{"formula": "NaCr5Se8", "sg": "C2/m", "xc": "DFT (r2SCAN)", "effective density of states for holes at T = 300 K [per cm³]": 6.4e+19, "valence-band separation Ev1 − Ev2 within the VBM spin channel [eV]": 0.07, "energy spacing ΔE between the α- and β-spin valence-band tops [eV]": 0.33}
{"formula": "ScPtZnAl", "sg": "F-43m", "xc": "DFT (r2SCAN)", "reflectance at 450 nm [%]": 37, "reflectance at 550 nm [%]": 47, "reflectance at 633 nm [%]": 59, "reflectance at 650 nm [%]": 62}